{"compound": "InNbHf(110)", "space_group": "No. 107", "system": "17.5 Å thick film", "method": "DFT (PBEsol)", "surface energy [J/m2]": 1.83}
{"compound": "InYSe3", "space_group": "No. 11", "method": "HLE16", "calculated band gap [eV]": 1.86}
{"compound": "TaSi2", "space_group": "No. 153", "system": "copper atom occupying a silicon lattice site (Cu_Si), 1 out of 18", "method": "HSE06 hybrid DFT", "density of states within about 0.4 eV of the Fermi level [states/eV per atom]": 0.215}
{"compound": "MgSrBa2(110)", "space_group": "No. 123", "system": "12.2 Å thick film", "method": "DFT (PBEsol)", "remark": "doubtful", "density of states within about 0.2 eV of the Fermi level [states/eV per atom]": 1.361}
{"compound": "TaTi4N4(100)", "space_group": "No. 87", "system": "6.6 Å thick film", "method": "DFT (PBEsol)", "density of states within about 0.2 eV of the Fermi level [states/eV per atom]": 0.553}
{"compound": "D023 Al3Zr(100)", "system": "4.0 Å thick film", "method": "DFT (PBEsol)", "surface energy [J/m2]": 1.87}
{"compound": "corundum-type In2O3", "system": "silicon atom occupying an oxygen lattice site (Si_O), 1 out of 18", "method": "HSE06 hybrid DFT", "mean distance from the doped site to its 4 nearest neighbours [Å]": 2.122, "change in volume per atom [%]": 12.64}
{"compound": "delta-Ni2Al3", "system": "chromium atom occupying an aluminum lattice site (Cr_Al) (6-fold site), 1 out of 18", "method": "HSE06 hybrid DFT", "density of states within about 0.4 eV of the Fermi level [states/eV per atom]": 0.256, "spin polarisation near the Fermi level [%]": 10.19, "net spin moment of the cell [μB]": 4.279, "largest spin moment on one atom [μB]": 3.567}
{"compound": "RhPd3Y2Ge4", "space_group": "No. 115", "system": "neutral palladium vacancy (V_Pd) (5-fold site), 40 atoms per supercell, pure elements as reference", "method": "optB88-vdW", "remark": "doubtful: it includes the strain energy of another functional's geometry", "defect formation energy [eV]": 1.08}
{"compound": "Ni2SeS3", "system": "two-dimensional (2D) nanosheet", "method": "HSE06 hybrid DFT", "calculated widest gap near the Fermi level [eV]": 0.808, "calculated gap between filled and empty levels [eV]": 0.808}
{"compound": "B2CS(110)", "space_group": "No. 122", "system": "5.8 Å thick film", "method": "DFT (PBEsol)", "electron affinity [eV]": 4.37}
{"compound": "C15 ZrCr2", "space_group": "Fd-3m", "method": "r2SCAN meta-GGA", "lattice constant a [Å]": 7.092, "measured": "a = 7.204 Å (C15)"}
{"compound": "UPTe", "space_group": "I4/mmm", "system": "neutral P-on-Te antisite, 30-atom cell", "method": "DFT-LDA", "density of states within about 0.4 eV of the Fermi level [states/eV per atom]": 2.029, "spin polarisation near the Fermi level [%]": 54.75, "net spin moment of the cell [μB]": 13.29, "largest spin moment on one atom [μB]": 1.240}
{"compound": "Sc3La2(11-20)", "space_group": "No. 166", "system": "5.1 Å thick film", "method": "r2SCAN+SOC", "density of states within about 0.2 eV of the Fermi level [states/eV per atom]": 1.684}
{"compound": "alpha-Si3N4", "space_group": "No. 159", "system": "zinc atom occupying a silicon lattice site (Zn_Si) (site 1 of 2), 1 out of 12", "method": "PBEsol+SOC", "remark": "doubtful: the moment doesn't fit the electron count, so bands are partly filled on this k-mesh", "net spin moment of the cell [μB]": 1.576, "largest spin moment on one atom [μB]": 0.299, "largest orbital moment on one atom, in size [μB]": 0.007}
{"compound": "Al3Pt4La2Si", "space_group": "No. 115", "system": "neutral platinum interstitial (Pt_i), periodic cell with 30 atoms", "method": "r2SCAN meta-GGA", "largest shift of a host atom [Å]": 0.454}
{"compound": "NaAlSe2", "space_group": "C2/c", "system": "(010) surface, 13.2 Å film", "method": "DFT (PBEsol)", "ionization energy [eV]": 5.93}
{"compound": "ZnCaSi", "space_group": "No. 194", "system": "neutral calcium vacancy (V_Ca), 54 atoms per supercell, pure elements as reference", "method": "r2SCAN meta-GGA", "remark": "doubtful", "defect formation energy [eV]": 3.26}
{"compound": "TiHfS2Se2", "space_group": "No. 12", "system": "two-dimensional (2D) nanosheet, number of layers: 2", "method": "r2SCAN meta-GGA", "ionization energy [eV]": 5.81}
{"compound": "Mo7W5", "space_group": "No. 10", "system": "neutral carbon interstitial (C_i), in the tungsten-rich limit, using a cell of 24 atoms", "method": "vdW-DF-cx", "remark": "doubtful: it includes the strain energy of another functional's geometry", "defect formation energy [eV]": 1.47}
{"compound": "Mo3Ti", "system": "(010) thin film, around 9 Å thick, {110} surface in the parent cubic setting, substitutional Ta on the outermost Ti sites", "method": "HSE06 hybrid DFT", "work function [eV]": 4.68}
{"compound": "Ni3CaSi2", "space_group": "No. 191", "system": "zinc atom occupying a silicon lattice site (Zn_Si), 1 out of 12", "method": "HSE06 hybrid DFT", "density of states within about 0.4 eV of the Fermi level [states/eV per atom]": 0.417}
{"compound": "Zn2CuRu(10-10)", "space_group": "No. 166", "system": "7.7 Å thick film", "method": "HSEsol", "calculated band gap [eV]": 0.00}
{"compound": "AlGa3SiO8", "space_group": "No. 8", "system": "phosphorus atom occupying an oxygen lattice site (P_O) (site 6 of 8), 1 out of 16", "method": "DFT (PBEsol)", "remark": "doubtful", "calculated widest gap near the Fermi level [eV]": 0.868}